Computed values

Within r2SCAN+SOC, PtZn3 in Pmm2 is found to have a DOS within ~0.2 eV of EF of 0.296 states/eV per atom and an average vF of 9.069 10⁵ m/s.
Within vdW-DF, monoclinic Mg₂Zn₂Se₃Te in C2, monoclinic is found to have an average volume per atom of 28 Å3/atom.
Within HSE06 hybrid DFT, tetragonal BaRuNiGe₂ in I-4m2, tetragonal is found to have an elastic modulus C33 of 69.67 GPa, an elastic modulus C44 of 48.68 GPa, a ν_VRH of 0.236, an isotropic aggregate VP of 4.225 km s⁻¹, a polycrystalline transverse sound velocity of 2.483 km s⁻¹ and a Debye temperature ΘD from the average sound velocity of 299.1 K.
tetragonal TiCuAl₂ in I-4m2, tetragonal was studied in HSEsol, where its bulk elastic modulus equals 122 GPa.
Within HSE06 hybrid DFT, tetragonal Pt₅Cu in P4/mmm, tetragonal (remark: doubtful: it includes the strain energy of another functional's geometry) is found to have an E_f of -0.1 eV atom⁻¹.
tetragonal Y₄TiAl₅ in P4/mmm, tetragonal was studied in r2SCAN meta-GGA, where its total magnetic moment per atom equals 0.1 μB/atom.
tetragonal CuIn₃P₂S₂ in P-4m2, tetragonal was studied in HSE06 hybrid DFT, where its computed energy gap equals 1.1 eV.
Within PBEsol+SOC, tetragonal TbMn₂B₂ in I4/mmm, tetragonal (remark: not the ground state) is found to have a DOS within ~0.2 eV of EF of 2.013 states/eV per atom, a maximum site-projected spin moment of 5.844 μB and a largest absolute orbital contribution to an atom's magnetic moment of 1.284 μB.